| formula | case | functional | remark | phonon frequency at 50% thermal conductivity accumulation [THz] | MFP at the 50% point of the phonon thermal conductivity accumulation function [nm] |
|---|---|---|---|---|---|
| beta-SiC | C-site Nb (Nb_C), RTA at 300 K, 1×10²⁰ cm⁻³ defects in the +3 charge state, Nb displaced on relaxation into an interstitial–vacancy-like pair, without phonon–carrier scattering | PBEsol (partly with r²SCAN force constants) + T-matrix and Boltzmann transport | the same calculation in r2SCAN missed its lab check on dopants that give free carriers; the defect's scattering is probably a little low; may not be converged in the phonon mesh | 1.8 | 2800 |
| corundum-type Ga2O3 | Fe interstitial (Fe_i), RTA at 300 K, q = +2, S = 4/2, n_def = 1×10²⁰ cm⁻³, without phonon–carrier scattering | r²SCAN + T-matrix and Boltzmann transport | this method missed its lab check on dopants that give free carriers; the defect's scattering is probably a little low; leaves out scattering by the defect's spin or reorientation | 2.2 | 64 |